Q: What does r2SCAN give for MnCo4P [Pmn21]?
A: The magnetization M is 1.68 μ_B/atom.

Task: estimate the PBE result for Fe2HfSn [Fm-3m].
Answer: magnetization M 0.00 μ_B/atom